Calculated properties

With r2SCAN ΔSCF on r2SCAN+rVV10 geometries, we obtain for a C atom (in C12H10Co2O6; bonded to 3 C and Co) of reacted dicobalt hexacarbonyl tert-butylacetylene (rearranged) on hydroxylated monoclinic ZrO2(-111), with 4.5 bridging OH per nm² (coverage 0.75 per nm²) (remark: not checked against measurements; other products may be lower) a core-level C 1s binding-energy shift (relative to C bonded to 2 C and 2 Co in gaseous CCTBA) of -0.51 eV, an initial-state part of the C 1s shift (relative to C bonded to 2 C and 2 Co in gaseous CCTBA) of 0.07 eV and a final-state (screening) part of the C 1s shift (relative to C bonded to 2 C and 2 Co in gaseous CCTBA) of -0.58 eV.
Calculations on the reaction Sn* + 4 F* + 2 H(Me2amd)(g) → Sn vacancy + SnF2(Me2amd)2(g) + 2 HF(g) (Me2amd = N,N'-dimethylacetamidinate) at a top Sn atom (originally bonded to 6 F) on SnF4 surface with (001) orientation (1.65 nm² cell) with ωB97M-V//r2SCAN+rVV10 (remark: r2SCAN+rVV10 missed its lab check on which materials etch) yield an overall reaction energy per removed atom of 3.56 eV.
Calculations on SiIOCH3* decomposition to CH3O* and SiI* over the Si-terminated (210) facet of HfSi (lattice parameters ordered b < c < a) with harmonic transition-state theory on rev-vdW-DF2 (remark: this method missed its lab check on barriers) yield a log10 k_fwd (s⁻¹) at 200 °C of 7.7, a log10 k_fwd (s⁻¹) at 300 °C of 8.7, a log10 k_fwd (s⁻¹) at 400 °C of 9.4 and a log10 of the backward rate constant in site⁻¹ s⁻¹ at 300 °C and unit coverages of 8.3.
Calculations on the etch step (*GeH)(*Si)2Si(OH) + H2O(g) + H2O(g) → (*Si)2Si(OH)2 + *GeH2 + H2O(g) (H2O breaking the Si-Ge dimer bond, with a second H2O as the proton's relay) on Si0.5Ge0.5(100), with OH on each dimer's Si and H on its Ge, on alternate sides of the row (at the Si that starts bonded to O at 1.66, Si at 2.35, Si at 2.36 and Ge at 2.47 Å, whose 2.47 Å bond breaks, 1.22 nm² cell) with r2SCAN+rVV10 (remark: one random arrangement of the alloy) yield a zero-point vibrational energy (ZPVE) correction to the barrier height from the adsorbed state of -0.06 eV, a ΔE_ZPE of the transition state vs. separated reactants of 0.13 eV, a zero-point contribution to the pre-reaction co-adsorption energy of the two molecules of 0.19 eV and a ΔZPE of reaction (isolated reactants to isolated products) of 0.00 eV.